Simulation summary

HSE predicts that TiNiCu2 intermetallic [P4/nmm, No. 129] has a density of states within about 0.2 eV of the Fermi level of 0.339 states/eV per atom. B1WC gives CsNa5Bi2 intermetallic [P3m1, No. 156] a calculated band gap of 0.29 eV. r²SCAN predicts that osmium ditelluride [Pnnm, No. 58] has a lattice constant a of 5.320 Å, a lattice constant b of 6.436 Å, a lattice constant c of 4.072 Å, a density of 10.61 g/cm³, a mean distance to the nearest neighbour of 2.642 Å and a shortest distance between two atoms of 2.642 Å. LDA gives Co_{Ni} (site 1 of 2) in Ni3Al2 intermetallic [Fdd2, No. 43] (1 out of 18) (remark: doubtful: it includes the strain energy of another functional's geometry) a substitution energy of 0.49 eV. MACE-MPA-0 (machine-learned potential) gives Al4GaIn3Sb3As5 [Pm, No. 6] a bulk modulus of 54 GPa. r²SCAN predicts that the (001) surface of PtN2 [Pa-3] (4.8 Å film) (remark: doubtful: the cell's symmetry or starting geometry may have kept it from a lower structure) has a surface energy of -0.31 J/m2. vdW-DF2 gives P_{N} (next to 2 Nb and 4 Ti) in Nb2Ti3C2N3 [I4/mmm, No. 139] (1 out of 15) a density of states within about 0.4 eV of the Fermi level of 0.405 states/eV per atom. AM05 predicts that Se_{S} (4-fold site) in MgTi4S8 (magnesium titanium sulfide) [R-3m, No. 166] (12.5% Se substitution) has a density of states within about 0.4 eV of the Fermi level of 0.503 states/eV per atom. r²SCAN predicts that Y3Ru3Zn8 intermetallic [C2/m, No. 12] has a density of states within about 0.4 eV of the Fermi level of 0.567 states/eV per atom. GGA-PBEsol predicts that Ag_{Cu} in wurtzite-stannite CZGS (1 out of 8) has a substitution energy of 0.54 eV. PBEsol+DMFT predicts that MnCo2 intermetallic [Cmcm, No. 63] has a largest lasting moment of a d shell in the paramagnet of 0.517 μB, a largest instantaneous moment of a d shell of 2.144 μB and a mass enhancement of the quasiparticles of 1.590. r2SCAN+D3(BJ) gives a neutral Na vacancy (site 2 of 2) in NaO [P63/mmc] (32-atom cell) a net spin moment of the cell of 1 μB and a largest spin moment on one atom of 0.131 μB. HSE predicts that antifluorite diberyllium carbide has a lattice constant a of 4.306 Å, a density of 2.499 g/cm³, a mean distance to the nearest neighbour of 1.865 Å and a mean distance from Be to its 4 nearest neighbours of 1.865 Å. Experimentally, it has a = 4.342 Å (fluorite type) and a density of 2.44 g/cm³ (X-ray). r²SCAN gives the (110) surface of Rh3Cu7 [C2/m] (7.0 Å film) a mean distance to the nearest neighbour of 2.495 Å, a distance between the film's outermost nuclei of 6.145 Å and a shortest distance between two atoms of 2.479 Å. GGA-PBEsol predicts that Hf2TiMoN2 (hafnium titanium molybdenum nitride) [Amm2, No. 38] has a density of states within about 0.2 eV of the Fermi level of 0.544 states/eV per atom. GGA-PBEsol predicts that In6Te2SeS12 [I4/m, No. 87] has an energy of mixing from In2TeS4 and In2SeS4 in the I4/m structure of 2.632 meV/atom and a hole mass (harmonic mean over directions) of 1.363 m_e. GGA-PBEsol predicts that the (110) surface of TaPt2 [I4/mmm] (11.9 Å film) has a surface energy of 2.03 J/m2. PBEsol+DMFT gives Zr2CoZn intermetallic [P4/mmm, No. 123] a largest lasting moment of a d shell in the paramagnet of 0.531 μB and a largest instantaneous moment of a d shell of 1.522 μB. PET-OMAD-S (machine-learned potential) predicts that Ti15In6BiAs2 [Fmmm] has a transverse speed of sound in a polycrystal of 2.286 km/s and an elastic Debye temperature of 295.6 K. HSE predicts that the (100) surface of Fe4Co3Pd intermetallic [I4/mmm, No. 139] (5.8 Å thick film) has a density of states within about 0.2 eV of the Fermi level of 0.226 states/eV per atom, a spin polarisation near the Fermi level of 50.32 % and a largest spin moment on one atom of 3.417 μB. r2SCAN+SOC gives P substituting for Sb (site 3 of 4) in In3Al2AsSb4 [C2] (1 in 12) (remark: doubtful: it includes the strain energy of another functional's geometry) a substitution energy of -0.47 eV. vdW-DF gives a substitutional vanadium dopant in face-centered cubic metallic rhodium (6.25% V substitution) a density of states within about 0.4 eV of the Fermi level of 1.303 states/eV per atom. HSE predicts that the (11-20) surface of Hf2ZnC (hafnium zinc carbide) [R-3m, No. 166] (4.9 Å thick film) has a calculated band gap of 0.00 eV. GGA-PBEsol gives Vac_{Ca}^{×} (site 2 of 3) in SrCa3Au4 intermetallic [P4/mmm, No. 123] (pure-element reservoirs, 32-atom supercell) a defect formation energy of 1.75 eV. r2SCAN+rVV10 gives V4W3Mn [P4/mmm] a density of states within about 0.2 eV of the Fermi level of 0.578 states/eV per atom. vdW-DF2 gives Nb3TeCl7 [P-3m1, No. 164] a calculated band gap of 0.72 eV. GGA-PBEsol gives Y3Cu2Zn4 intermetallic [C2/m, No. 12] a lowest optical phonon at the zone centre (negative if imaginary) of 27.33 cm⁻¹. r²SCAN predicts that Al_{Pt} in orthorhombic platinum monosilicide [Pnma, No. 62] (1 out of 16) (remark: doubtful) has a substitution energy of 2.09 eV. HSE06+D3 predicts that a two-dimensional (2D) nanosheet of InSbSe [Cm, No. 8] (2L) has a calculated smallest direct gap of 1.811 eV. SevenNet-0 (machine-learned potential) gives the (11-20) surface of MnRh3Ga2 intermetallic [P-3m1, No. 164] (6.3 Å thick film) a surface energy of 1.59 J/m2. MACE-MPA-0 (machine-learned potential) gives Mg substituting for Ag in LaAgCdP2 [P3m1] (1 in 9) a substitution energy of -1.01 eV. r²SCAN gives Re_{Si} in Nb3Si2 (niobium silicide) [P4/mbm, No. 127] (1 out of 12) a lattice constant a of 6.753 Å, a lattice constant c of 3.523 Å, a mean distance from the doped site to its 9 nearest neighbours of 2.676 Å and a change in volume per atom of 1.165 %.